Computed values

Compound & Symmetry & System & Theory & La magnetic moment at the saddle point [μB] & Saddle-point relaxation volume [Å3] & Minimum La-N distance at the transition state [Å] & Minimum La-Ti distance at the transition state [Å] \\
\hline
dititanium nitride (Ti2N) & P42/mnm, No. 136 & lanthanum diffusing by the vacancy mechanism, occupying the Ti lattice site, associated with a missing Ti atom & DFT-r2SCAN & 0 & 11.3 & 2.28 & 2.80 \\